First-principles data

At the DFT-r2SCAN level, the (110) surface of fcc Ir (Fm-3m) (12.2 Å film) shows a ⟨d_NN⟩ of 2.645 Å, a slab thickness between the outermost nuclei of 10.63 Å and a separation of the closest pair of atoms of 2.608 Å.

At the DFT-PBEsol level, the (111) surface of EuF2 (Fm-3m) (13.3 Å film) shows a ⟨d_NN⟩ of 2.464 Å, a slab thickness between the outermost nuclei of 11.50 Å and a separation of the closest pair of atoms of 2.452 Å.

According to DFT-PBEsol, a (001) surface slab of FeB (about 7 Å thick, with P for the outermost B) has a ⟨d_NN⟩ of 2.012 Å, a thickness between the outermost atoms of 6.793 Å and a shortest interatomic distance between a substituted site and the remainder of the film of 2.182 Å.

At the DFT-PBE level, the (11-20) surface of HfZrN2 (P-6m2) (9.5 Å film) shows a ⟨d_NN⟩ of 2.185 Å, a slab thickness between the outermost nuclei of 7.926 Å and a separation of the closest pair of atoms of 2.074 Å.